Simulation summary

At the r2SCAN+rVV10 level, Pca2₁ Hf0.5Zr0.5O2 with 12.5% Nd on cation sites, compensated by vacancies on 3.12% of O sites (stress-free, one quasi-random Hf14Zr14Nd4O62 cell) shows a unit-cell volume per cation site of 34.73 Å^3 and a mean polar off-site displacement of the anion sublattice from fluorite of 0.242 Å.